MgIn₂SiN₄ [I-42m] (biaxially strained by +1.6% in the (001) plane) was studied in r2SCAN, where its electron band mass equals 0.20 mₑ.
Within r2SCAN, YFeIn [C2/m] (under 2 GPa) is found to have a total magnetic moment per atom of 0.38 μB/atom.
Within RPA@r²SCAN, ScAsRu₂O₆ [C2/m] is found to have a heat of formation of -1.07 eV atom⁻¹.
Ru₆Al₅Ge [Cmmm] was studied in PET-MAD-S 1.6 (machine-learned potential), where its heat of formation equals -0.66 eV atom⁻¹.
Co3Pt2 [P-3m1] was studied in PBEsol+SOC, where its mean density of states in a window of roughly ±0.2 eV centred on E_F equals 0.968 states/eV per atom, its highest spin moment of any atom equals 1.812 μ_B and its largest orbital moment magnitude on any atom equals 0.098 μ_B.
Within r2SCAN, Mg₄SnSiO₈ [P3m1] (under uniaxial strain of -1% in the [1-100] direction) is found to have an a of 5.978 Å, a cell parameter along the c axis of 5.017 Å, a D_calc of 3.947 g/cm^3, a mean nearest-neighbour distance of 1.855 Å, a minimum first-shell coordination distance d_min of O of 1.645 Å and a maximum distance from O to its first-shell neighbors of 2.126 Å.
rocksalt cadmium oxide was studied in rev-vdW-DF2, where its D_calc equals 7.991 g/cm^3, its mean nearest-neighbour distance equals 2.372 Å, its a equals 4.744 Å and its mean Cd-site bond distance (CN = 2) equals 2.372 Å. In the lab, it shows a density of 8.15 g/cm³ (rock-salt) and a = 4.695 Å (cubic).
CdRuGa [Cmcm] (in the MgRuGa lattice) was studied in PBEsol, where its mean density of states in a window of roughly ±0.2 eV centred on E_F equals 0.416 states/eV per atom.
Within r2SCAN, Sc₂S₂Se [Immm] is found to have a volume of 22.9 Å3/atom.
Pb3CdSe4 [P4/mmm] (-4.5% uniaxial strain along [110], other dimensions held) was studied in PET-MAD-S 1.6 (machine-learned potential), where its energy relative to the unstrained structure equals 23.48 meV atom⁻¹ and its σ_uniaxial (tensile > 0) equals -6.530 GPa.
CuV₂Si₂ [P4/mbm] was studied in r2SCAN (remark: doubtful: two programs disagree under PBEsol), where its Im(ñ) at 589 nm equals 2.885.
Within PBEsol, SrCo₂B₂ [Fddd] is found to have a mean density of states in a window of roughly ±0.2 eV centred on E_F of 0.263 states/eV per atom.
V₂WFe₂ [R-3m] was studied in LDA, where its mean density of states in a window of roughly ±0.2 eV centred on E_F equals 0.757 states/eV per atom, its spin polarisation of the electronic states near the Fermi level equals 14.63 % and its highest spin moment of any atom equals 1.678 μ_B.
NiBiF₅ [C2/c] (↑↑↓↓ spin order) was studied in LDA+U, where its highest spin moment of any atom equals 1.706 μ_B and its relative energy E_rel (ferromagnetic start = 0) equals -8.014 meV per Ni atom.
Within PBEsol, Pb4SSeTe2 [Fmmm] is found to have a heat of formation of -0.43 eV atom⁻¹.
Within rVV10, C₂N₄O₄Te₃ [C2/c] (under uniaxial strain of +2% in the [100] direction) is found to have a computed band gap of 0.28 eV.